At the r2SCAN level, a Ga atom (bonded to 5 O; 3.23 Å from the defect) at an O vacancy holding one H (charge -1; as H on metal; the missing O was bonded to 1 In and 2 Ga; nearest metals Ga at 1.3 Å, Ga at 1.8 Å, In at 2.4 Å, Ga at 3.1 Å and Ga at 3.6 Å) in amorphous InGaO_x (In/Ga = 1/5) (remark: not checked against measurements; a learned potential made the glass; the structure isn't a minimum in HSE06; it may ionize in a larger cell; metals trap two of the electrons, and in HSE06 such forms are almost never as stable as charge +1; without the cell's charged background, about 0.2 eV higher per unit of positive charge; with the core hole its sign may differ) shows an initial-state Ga 1s core-level binding energy shift relative to the Ga average in the defect-free film of 0.01 eV and a change in the atom's initial-state Ga 1s binding energy on introducing the defect of -0.01 eV.
At the r2SCAN with HSE06 band edges level, the Co_i defect in InAl3As4 [P-43m] (an ordered alloy) (remark: a lower state may be missing; a charge may not be stable) shows a highest stable defect charge state of 2 e.
According to HSE06, a nearest-neighbor B_Si–Na_i pair in alpha-quartz SiO2 (charge +1, spin 1/2, about C1 symmetry, nucleus: Na with 6 O at 2.20 to 2.62 Å, part of the defect, 2.26 Å from the atom with the most spin) (remark: not fully relaxed; the isotropic part lacks core polarization) has a ²³Na isotropic hyperfine coupling constant of -4.80 MHz and an anisotropic ²³Na hyperfine constant b (A∥ = a + 2b) of 0.97 MHz.
At the r2SCAN with HSE06 band edges level, the Nb_Ga defect in Ga3AlP4 [P-43m] (an ordered alloy) shows a zero-phonon line for electron capture in charge state +1 of 1.54 eV, a reorganization energy for electron capture by the q = +1 defect of 0.12 eV and a luminescence band width at 300 K for capture of an electron by the defect with charge +1 of 0.18 eV.